Simulation summary

## β-InSe, V$_\text{In}$[0] center
DFT-LDA results
change of the net moment by a vacancy: 0.00 μB

## Se$_3$SiTl$_2$ (P$\bar{1}$, #2)
r²SCAN results
shear modulus: 7 GPa
Young's modulus: 18 GPa

## zirconium vanadium oxide (ZrV$_3$O$_9$) (Cc, #9), (010) surface
r2SCAN+U results
surface energy: 0.97 J/m²

## O$_7$RuSb$_3$ (C2, #5)
r2SCAN+rVV10 results
remark: the magnetic order is undecided
largest atomic moment: 0.57 μB
magnetisation: 0.08 T

## chalcopyrite P$_2$SiZn (I$\bar{4}$2d, #122)
the study of doping limits (r2SCAN, against HSE06's band edges) results
p-type doping limit above the valence-band top: -0.08 eV
n-type doping limit below the conduction-band bottom: -0.07 eV

## gallium vanadium nitride (Ga$_{35}$VN$_{36}$) (P3m1, #156), (10$\bar{1}$0) surface
r²SCAN results
surface energy: 1.82 J/m²

## zirconium titanium nitride (ZrTi$_2$N$_3$) (Immm, #71)
r²SCAN results
formation energy: -1.89 eV per atom

## BaSSe$_2$ (P$\bar{4}$2$_1$m, #113)
r²SCAN results
volume: 28.2 Å³ per atom

## sulvanite-type Cu$_3$NbTe$_4$, gap: HSE06, wavelength: 589, thickness: 500
r2SCAN+rVV10 with independent particles and HSE06's gap, at long wavelengths results
long-wave refractive index by independent particles: 3.15
long-wave birefringence by independent particles: 0.000

## calcium scandium oxide (CaSc$_2$O$_4$) (Fd$\bar{3}$m, #227), (100) surface
r²SCAN results
remark: may be polar
surface energy: 1.77 J/m²

## ordered CdSe$_{0.25}$S$_{0.75}$ (Pmn2$_1$, #31)
r2SCAN+rVV10, without spin-orbit coupling, averaged at 300 K, over all directions results
mean hole mass: 1.18 mₑ

## L21 AlCo$_2$Hf
r²SCAN results
energy of the cheapest swap of two unlike atoms: 1.83 eV

## ordered Al$_2$GeTe$_{0.9375}$Se$_{0.0625}$ (P$\bar{4}$, #81)
HSEsol results
calculated band gap with spin-orbit coupling: 1.38 eV
density: 4.00 g/cm³
energy above competing phases: 2 meV/atom

## Ti2ZnN (Cmcm), (001) surface
r²SCAN results
surface energy: 1.80 J/m²

## olivine-type Mg$_2$Se$_4$Sn
r2SCANh results
calculated least direct gap: 2.54 eV
calculated band gap with spin-orbit coupling: 2.38 eV
density: 4.54 g/cm³
energy above competing phases: -1 meV/atom

## FeHLi$_3$O$_8$P$_2$ (P$\bar{1}$, #2)
r2SCAN+U results
magnetic moment: 0.00 μB per atom